First-principles data

monoclinic ZrO2 in P21/c, Mn on Zr's site, charge -1, spin 2, about C1 symmetry, nucleus: Zr with 7 O at 2.06 to 2.31 Å, 3.3 Å from the atom with the most spin; HSE (remark: hardly checked against measurements for such a metal; the isotropic part lacks core polarization); b(⁹¹Zr) (axial hf coupling, A∥ = a + 2b) -0.32 MHz
ordered Hf0.5Zr0.5O2 in Pc, defect pair of a substitutional magnesium impurity at the hafnium site and a missing oxygen atom (MgHf–VO), polar orthorhombic phase, Hf and Zr in alternate (001) planes, charge -1, spin 1/2, on the O site with 2 Hf and 1 Zr at a mean 2.11 Å, about C1 symmetry, nucleus: Zr with 7 O at 2.04 to 2.28 Å, 3.54 Å from the atom with the most spin; HSE (remark: the isotropic part lacks core polarization); b(⁹¹Zr) (axial hf coupling, A∥ = a + 2b) -0.61 MHz